{"formula": "Cs2BiGaGeSe3", "sg": "P-1, no. 2", "xc": "DFT-PBEsol", "ρ_calc [g/cc]": 5.06, "energy above the convex hull of competing phases [meV per atom]": 134}
{"formula": "Nb3Sn", "sg": "P4/mmm", "xc": "DFT-r2SCAN", "ρ_calc [g/cc]": 8.78, "energy above the convex hull of competing phases [meV per atom]": 150, "cohesive energy Ec [eV/atom]": 5.72, "Fermi-level density of states [per eV per atom]": 0.81, "measured": "Nb3Sn (Cr3Si type, Pm-3n): density = 8.92 g/cm³ (from X-ray cell, X-ray density)"}
{"formula": "CrSn6Ge6Te13", "sg": "R3", "xc": "DFT-r2SCAN", "ρ_calc [g/cc]": 6.14, "energy above the convex hull of competing phases [meV per atom]": 70, "cohesive energy Ec [eV/atom]": 3.05, "Fermi-level density of states [per eV per atom]": 0.15}
{"formula": "Lu7Pt16Cu8Al", "sg": "P4/mmm, no. 123", "xc": "DFT-r2SCAN", "ρ_calc [g/cc]": 16.05, "energy above the convex hull of competing phases [meV per atom]": 16, "cohesive energy Ec [eV/atom]": 5.77, "Fermi-level density of states [per eV per atom]": 0.15}